DFT results

K2Hg2BiSb (No. 187), at 2 GPa by WC -> mean atomic volume 31.5 Å³ per atom
BAlSb2 (No. 115), +2.4% uniaxial strain along [110], other dimensions held by DFT-PBEsol -> theoretical energy band gap 0.00 eV
YSc2InN4 (Cm), +1% uniaxial strain along [100] by DFT-PBEsol -> mean atomic volume 12.4 Å³ per atom
Ba2SnTiO6 (P4/mmm), -1% biaxial strain in the (110) plane by DFT-PBE -> elastic strain energy 3.017 meV per atom, average of the two in-plane principal stresses (tension taken as positive) -3.293 GPa